First-principles data

Crystal; Space group; Case; Functional; Defect formation enthalpy ΔH_f [eV]
rubidium calcium thorium selenide Rb2CaThSe4; P2/m; neutral vacancy on the Rb sublattice (V(Rb)) (site 1 of 2), 32-atom simulation cell, with respect to the elemental phases; PET-OMat-S (machine-learned potential); 2.2